First-principles data

Task: estimate the DFT-r2SCAN result for a substitutional sulfur impurity at the arsenic site (site 1 of 2) in rhombohedral ordered In$_{0.2}$Al$_{0.8}$As$_{0.4}$Sb$_{0.6}$ in R3m (25% S).
Answer: a 4.305 Å, lattice parameter c 51.64 Å, average distance from the dopant site to its 4 nearest neighbors 2.465 Å and per-atom volume change ΔV/V$_{0}$ -0.617 %

Q: What does DFT-r2SCAN give for Cl substituting for S (site 2 of 2) in Ca2Y3S6 in C2/m (1 in 18)?
A: The a is 6.822 Å, the unit-cell edge length b is 11.80 Å, the lattice parameter c is 6.919 Å, the average distance from the dopant site to its 5 nearest neighbors is 2.900 Å and the per-atom volume change ΔV/V$_{0}$ is -0.206 %.

Q: What does r²SCAN+rVV10 give for a substitutional iron impurity at the manganese site in rhombohedral MnCdBr$_{4}$ in R$\bar{3}$m (1 in 4)?
A: The a is 3.901 Å, the lattice parameter c is 37.72 Å, the average distance from the dopant site to its 6 nearest neighbors is 2.652 Å and the per-atom volume change ΔV/V$_{0}$ is -0.791 %.

Q: What does DFT-r2SCAN give for chalcopyrite ZnSiAs$_{2}$?
A: The a is 5.613 Å and the lattice parameter c is 10.91 Å.
When it is measured, a = 5.61, c = 10.88 Å (chalcopyrite, 298 K).

Q: What does DFT-r2SCAN give for Pd substituting for Cd in Cd2GeAs4 in Pnma (1 in 8)?
A: The a is 7.233 Å, the unit-cell edge length b is 7.396 Å, the lattice parameter c is 12.66 Å, the average distance from the dopant site to its 4 nearest neighbors is 2.512 Å and the per-atom volume change ΔV/V$_{0}$ is -2.508 %.

Task: estimate the DFT-r2SCAN result for S substituting for B in NiB in Cmcm (1 in 12).
Answer: a 3.031 Å, unit-cell edge length b 7.343 Å, lattice parameter c 2.987 Å, average distance from the dopant site to its 2 nearest neighbors 1.921 Å and per-atom volume change ΔV/V$_{0}$ 5.252 %

Q: What does DFT-HSE06 give for a substitutional tellurium impurity at the iodine site (next to 2 Ca and 1 Sr) in a sheet of CaSr$_{2}$I$_{6}$ (1 in 18)?
A: The a is 4.803 Å, the unit-cell edge length b is 24.45 Å, the thickness d from the bottommost to the topmost atom is 3.721 Å, the average distance from the dopant site to its 3 nearest neighbors is 3.197 Å and the relative change in area per atom is 1.154 %.

Task: estimate the DFT-r2SCAN result for tetragonal Ir$_{3}$HfSc$_{2}$ in P4/mmm.
Answer: a 3.139 Å, lattice parameter c 10.34 Å, ρ$_{calc}$ 13.78 g/cm³, ⟨d$_{NN}$⟩ 2.784 Å and shortest nearest-neighbor distance 2.783 Å

Q: What does DFT-r2SCAN give for monoclinic Zn$_{2}$HgCd$_{3}$Te$_{6}$ in Pm?
A: The a is 7.860 Å, the unit-cell edge length b is 4.522 Å and the lattice parameter c is 11.11 Å.

Task: estimate the DFT-r2SCAN result for monoclinic AuLa$_{2}$Ge in P2$_{1}$/m.
Answer: a 6.152 Å, unit-cell edge length b 4.506 Å and lattice parameter c 8.609 Å

Task: estimate the DFT-r2SCAN result for a Ge atom occupying a Sb lattice site (Ge_Sb) in Cs2K2ZnSb2 in No. 166 (substitution level 1/8).
Answer: a 6.339 Å, lattice parameter c 28.52 Å, mean dopant–nearest-neighbour distance 2.352 Å and per-atom volume change ΔV/V$_{0}$ -0.555 %

Q: What does DFT-r2SCAN give for a substitutional arsenic impurity at the germanium site in orthorhombic Sc$_{4}$GeTe$_{3}$ in Cmmm (1 in 4)?
A: The a is 8.269 Å, the unit-cell edge length b is 11.62 Å, the lattice parameter c is 4.071 Å, the average distance from the dopant site to its 6 nearest neighbors is 2.718 Å and the per-atom volume change ΔV/V$_{0}$ is -0.151 %.

Q: What does DFT-r2SCAN give for monoclinic Zn$_{8}$PdCa$_{3}$ in C2/m?
A: The a is 9.317 Å, the unit-cell edge length b is 5.376 Å and the lattice parameter c is 9.204 Å.

Q: What does DFT-r2SCAN give for a substitutional lithium impurity at the gallium site (site 1 of 3) in tetragonal Ga$_{4}$AuPd$_{3}$Sr$_{2}$ in P$\bar{4}$m2 (1 in 16)?
A: The a is 4.491 Å, the lattice parameter c is 10.10 Å, the average distance from the dopant site to its 4 nearest neighbors is 2.672 Å and the per-atom volume change ΔV/V$_{0}$ is 0.189 %.

Q: What does DFT-r2SCAN give for TiSbTe in C2/m?
A: The a is 6.823 Å, the unit-cell edge length b is 13.06 Å and the lattice parameter c is 3.767 Å.

Task: estimate the DFT-PBEsol result for a slab model of the (110) surface of BiSnGa (about 12 Å thick).
Answer: a 4.864 Å, unit-cell edge length b 12.71 Å, ⟨d$_{NN}$⟩ 3.011 Å and thickness d from the bottommost to the topmost atom 9.640 Å

Q: What does DFT-r2SCAN give for cubic AlNiCoFe in F$\bar{4}$3m?
A: The a is 5.718 Å.

Task: estimate the DFT-r2SCAN result for Zn substituting for Co in RuCo2PtAl4 in C2/m (1 in 8) (remark: doubtful).
Answer: a 5.846 Å, unit-cell edge length b 11.51 Å, lattice parameter c 3.031 Å, average distance from the dopant site to its 8 nearest neighbors 2.593 Å and per-atom volume change ΔV/V$_{0}$ 1.929 %

Q: What does DFT-r2SCAN give for V substituting for Ti (site 2 of 2) in AgCrTiS4 in P2 (1 in 4)?
A: The a is 5.952 Å, the unit-cell edge length b is 6.965 Å, the lattice parameter c is 6.463 Å, the average distance from the dopant site to its 6 nearest neighbors is 2.393 Å and the per-atom volume change ΔV/V$_{0}$ is -0.309 %.

Task: estimate the DFT-r2SCAN result for a substitutional titanium impurity at the zirconium site (6-fold site) in hexagonal Zr$_{4}$C$_{3}$P in P6$_{3}$/mmc (1 in 24).
Answer: a 3.395 Å, lattice parameter c 22.94 Å, average distance from the dopant site to its 6 nearest neighbors 2.340 Å and per-atom volume change ΔV/V$_{0}$ -0.793 %

Q: What does DFT-r2SCAN give for Y6PtIn2 in P-62m?
A: The a is 8.696 Å and the lattice parameter c is 3.882 Å.

Task: estimate the DFT-PBEsol result for trigonal Al$_{2}$YInN$_{4}$ in P3m1 (under +3% of biaxial strain in the (0001) plane (on the ordered crystal's own axes)).
Answer: a 3.472 Å and lattice parameter c 10.61 Å

Q: What does DFT-r2SCAN give for Pd substituting for Sn in L12 Pt3Sn in Pm-3m (1 in 8)?
A: The a is 4.013 Å, the average distance from the dopant site to its 12 nearest neighbors is 2.831 Å and the per-atom volume change ΔV/V$_{0}$ is -0.905 %.

Q: What does DFT-r2SCAN give for Rh2Al3 in P-3m1?
A: The a is 4.160 Å, the lattice parameter c is 5.094 Å, the ρ$_{calc}$ is 6.237 g/cm³, the ⟨d$_{NN}$⟩ is 2.500 Å and the shortest nearest-neighbor distance is 2.492 Å.